Simulation summary

* Ti4ScN5 (space group Immm), ion: Ti, by: vacancy, directions: 1: a learned potential (on structures that it relaxed and DFT didn't) ML-potential V_Ti hopping barrier E_mig for the easiest percolating pathway 3.95 eV